DFT results

## Mg3ZnO4 (Pmmm), +1% biaxial strain in the (100) plane
LDA results
mean atomic volume: 9 Å^3/atom

## NaInSbH (P6_3mc, hexagonal)
PET-MAD-S 1.6 (machine-learned potential) results
E_form: -0.3 eV/atom

## ordered Ga0.625Al0.375Te0.125Se0.875 (P3m1, trigonal), at a pressure of 6 GPa
r2SCAN+D3(BJ) results
mean atomic volume: 22 Å^3/atom

## InAl2N3 (Amm2, orthorhombic)
r²SCAN results
mean atomic volume: 12 Å^3/atom

## ZrNbPt2Pd4 (P4/mmm)
SevenNet-0 (machine-learned potential) results
remark: without LO-TO splitting
highest optical phonon frequency at Γ: 172 cm⁻¹

## FeCu3 (I4/mmm, tetragonal)
r²SCAN results
electronic DOS in a window of about ±0.2 eV centered on the Fermi energy: 0.508 states/eV per atom
average Fermi velocity: 4.761 10⁵ m/s
spin polarization near the Fermi level: -46.41 %
isotropic shear modulus μ (Hill approximation): 51.43 GPa
polycrystalline Young's modulus (Hill): 139.1 GPa
elastic modulus C11: 197.7 GPa

## BaLa2Nb2O9 (I4/mmm, tetragonal), +1% uniaxial deformation along [100], cell otherwise fixed
HSE06 results
theoretical VBM–CBM gap: 2.9 eV

## ordered HfS0.4Se1.2Te0.4 (P3m1, trigonal), +1.2% (0001) biaxial strain
LAK results
electronic DOS in a window of about ±0.4 eV centered on the Fermi energy: 0.155 states/eV per atom

## ZnInPTe (R3m, rhombohedral)
N12 results
elastic modulus C13: 30.76 GPa
elastic modulus C33: 109.6 GPa
elastic modulus C44: 24.15 GPa
Poisson's ratio (Voigt–Reuss–Hill average): 0.284
polycrystalline longitudinal sound velocity: 4.263 km s⁻¹
vt (polycrystal): 2.341 km s⁻¹

## ordered In0.25Al0.75As (P2/c, monoclinic)
TASK results
electronic DOS in a window of about ±0.4 eV centered on the Fermi energy: 0.323 states/eV per atom

## C9H11ClN2O (P-1, triclinic), at a pressure of 1 GPa
SCAN+rVV10 results
remark: doubtful
electron band mass: 4.85 m₀

## Mg4Pt2GaSn (P-6m2, hexagonal)
r²SCAN results
mean atomic volume: 19 Å^3/atom